First-principles data

Task: estimate the r²SCAN+U result for Sr2CrRuO6 [C2/m].
Answer: Ru–O nearest-neighbor distance 1.94 Å, Cr–O nearest-neighbor distance 1.96 Å and Sr–O nearest-neighbor distance 2.56 Å

Q: What does r²SCAN+rVV10 give for RbHoBr4 [C2/c]?
A: The average QTAIM charge of Rb is 0.87 e, the average QTAIM charge of Ho is 2.03 e and the average QTAIM charge of Br is -0.72 e.